First-principles data

LaCuGa$_{2}$Al (I$\bar{4}$m2), on the lattice of LaAgGa2Al / DFT (r2SCAN) / ρλ along the c-axis 25.48 10⁻¹⁶ Ω m²
TiV$_{2}$CN$_{2}$ (P$\bar{3}$m1) / DFT (r2SCAN) / ρλ along the c-axis 6.994 10⁻¹⁶ Ω m²
TiTaCu$_{2}$ (P$\bar{6}$m2) / DFT (r2SCAN) / ρλ along the c-axis 8.602 10⁻¹⁶ Ω m²
Ti2InAlC (P4/mmm) / DFT (r2SCAN) / ρλ along the c-axis 12.53 10⁻¹⁶ Ω m²
CaTiPd$_{2}$ (P4/mmm) / DFT-PBEsol / ρλ along the c-axis 17.77 10⁻¹⁶ Ω m²
TaCdAg (P4/nmm) / DFT (r2SCAN) / ρλ along the c-axis 30.32 10⁻¹⁶ Ω m²
Ag$_{2}$Zr$_{2}$Zn (I4/mmm) / DFT-PBEsol / ρλ along the c-axis 13.21 10⁻¹⁶ Ω m²
MgIr$_{2}$ZnGa$_{2}$ (P$\bar{3}$m1) / DFT (r2SCAN) / ρλ along the c-axis 17.74 10⁻¹⁶ Ω m²
La3CaMg2 (P4/mmm) / DFT-PBEsol / ρλ along the c-axis 88.00 10⁻¹⁶ Ω m² / Poisson's ratio from the Hill-averaged bulk and shear moduli 0.247 / longitudinal sound velocity v$_{l}$ (polycrystalline) 3.553 km s⁻¹ / transverse sound velocity v$_{t}$ of the polycrystalline aggregate 2.061 km s⁻¹ / θ$_{D}$ from elastic constants 213.5 K
SrAuAl$_{3}$ (I4mm) / DFT-PBEsol / ρλ along the c-axis 15.13 10⁻¹⁶ Ω m² / Poisson's ratio from the Hill-averaged bulk and shear moduli 0.273 / longitudinal sound velocity v$_{l}$ (polycrystalline) 4.673 km s⁻¹ / transverse sound velocity v$_{t}$ of the polycrystalline aggregate 2.612 km s⁻¹ / θ$_{D}$ from elastic constants 313.7 K
Ca2PtCu3 (R-3m) / DFT (r2SCAN) / ρλ along the c-axis 17.18 10⁻¹⁶ Ω m²
SrAg2GeSi (I4mm) / DFT (r2SCAN) / ρλ along the c-axis 12.67 10⁻¹⁶ Ω m²
V$_{2}$Ta$_{3}$ (R$\bar{3}$m) / DFT (r2SCAN) / ρλ along the c-axis 5.624 10⁻¹⁶ Ω m²
HfPd$_{3}$Zn$_{2}$ (P4/mmm), on the lattice of NbPd3Zn2 / DFT (r2SCAN) / ρλ along the c-axis 11.90 10⁻¹⁶ Ω m²
CaPd2PAs (I4mm) / DFT (r2SCAN) / ρλ along the c-axis 9.944 10⁻¹⁶ Ω m²
Mg$_{3}$AuCu$_{2}$ (P$\bar{3}$m1) / DFT-PBEsol / ρλ along the c-axis 9.004 10⁻¹⁶ Ω m²
MoNi$_{2}$Cu (P4/mmm), on the lattice of MoPt2Cu / DFT-PBEsol / ρλ along the c-axis 11.06 10⁻¹⁶ Ω m²
AgPt (P4/nmm), on the lattice of RuPt / DFT (r2SCAN) / ρλ along the c-axis 14.87 10⁻¹⁶ Ω m²
MgTiZn (P4/nmm), on the lattice of MgHfZn / DFT (r2SCAN) / ρλ along the c-axis 31.80 10⁻¹⁶ Ω m²
YZnSi (I4$_{1}$md), on the lattice of LaZnSi / DFT (r2SCAN) / ρλ along the c-axis 19.45 10⁻¹⁶ Ω m²
YHfZn$_{4}$ (P4/mmm), on the lattice of YHfCu4 / DFT-PBEsol / ρλ along the c-axis 8.477 10⁻¹⁶ Ω m²
Pt$_{2}$Zn$_{2}$Si (P$\bar{3}$m1) / DFT (r2SCAN) / ρλ along the c-axis 14.85 10⁻¹⁶ Ω m²
La$_{3}$C$_{2}$ (P$\bar{3}$m1) / DFT (r2SCAN) / ρλ along the c-axis 82.94 10⁻¹⁶ Ω m²
SrMgAg$_{2}$Ga$_{2}$ (P$\bar{3}$m1) / DFT (r2SCAN) / ρλ along the c-axis 41.59 10⁻¹⁶ Ω m²
TiAlSb (P4/nmm) / DFT (r2SCAN) / ρλ along the c-axis 20.73 10⁻¹⁶ Ω m²
YCoNiB2 (I-4m2) / r2SCAN+rVV10 / ρλ along the c-axis 10.63 10⁻¹⁶ Ω m²
CaPtZnAl2 (I4mm) / DFT (r2SCAN) / ρλ along the c-axis 13.95 10⁻¹⁶ Ω m²
LaZnAl$_{3}$ (I$\bar{4}$m2), on the lattice of LaZnGa3 / DFT (r2SCAN) / ρλ along the c-axis 32.28 10⁻¹⁶ Ω m²
Sr$_{2}$AgGa$_{3}$ (P$\bar{6}$m2) / DFT (r2SCAN) / ρλ along the c-axis 13.45 10⁻¹⁶ Ω m²
Ba$_{2}$Mg$_{3}$Ga (R$\bar{3}$m) / DFT-PBEsol / ρλ along the c-axis 16.12 10⁻¹⁶ Ω m²
Rh$_{2}$CuAl$_{3}$ (P4/mmm) / DFT (r2SCAN) / ρλ along the c-axis 13.21 10⁻¹⁶ Ω m²
IrRh2Pt (I-4m2) / DFT (r2SCAN) (remark: doubtful) / ρλ along the c-axis 4.845 10⁻¹⁶ Ω m²